Compound & Space group & Case & Theory & Remark & Anisotropic hyperfine parameter b for ¹⁰⁵Pd (A∥ = a + 2b) [MHz] \\
\hline
beta-gallia & C2/m & Pd$_{Ga}$, charge 0, spin 1/2, on the Ga site with 6 O at a mean 2.00 Å, about C1 symmetry, nucleus: Pd with 6 O at 2.00 to 2.23 Å, part of the defect and with the most spin & DFT-HSE06 & transition-metal guests' couplings missed their lab check; the orbital term is left out, and may be large & -38.2 \\